Simulation summary

compound	symmetry	system	functional	remark	result
InAl$_5$N$_6$	R32, No. 155	-	LAK	doubtful: it includes the strain energy of another functional's geometry	formation enthalpy -1.1 eV per atom
CoZnV2O7	C2	-	DFT-r2SCAN	-	net spin moment 0.0 Bohr magnetons per atom
MoGeO4	Cmmm	-	DFT-PBE	-	average volume per atom 11 A^3/atom
AlGe$_2$TaO$_6$	Fm$\bar{3}$m, No. 225	under 2.5 GPa	DFT (LDA)	-	computed bandgap 2.0 eV